{"compound": "clean α-Al₂O₃(0001)", "system": "Al atom (in CH3Al; bonded to C, and to 3 O of the surface) of reacted AlMe3 (split into CH3Al (on O) and 2 × CH3 (on Al)), adsorption density 0.73 nm⁻²", "method": "PBEsol ΔSCF on r2SCAN+rVV10 geometries", "remark": "its lab check passed, but had no case like this; other products may be lower", "Al 2p3/2 BE shift from the substrate signal [eV]": 0.27}